With HSE, we obtain for V_O near the a-Al2O3/bixbyite-In2O3(001) interface (0.1 Å into the bixbyite In2O3 from interface 2, at a site bonded to 1 Al + 2 In) (remark: one site in one model; a metastable level; this method missed its lab check) an ε(+1/0) relative to the valence band maximum of bixbyite In2O3 of 2.51 eV, a transition level below conduction band of bixbyite In2O3 (+1/0) of 0.09 eV, a thermodynamic charge-state transition energy (+1/0) measured from the valence band top of amorphous Al2O3 of 2.04 eV and a (+1/0) charge transition level below the CBM of amorphous Al2O3 of 3.39 eV.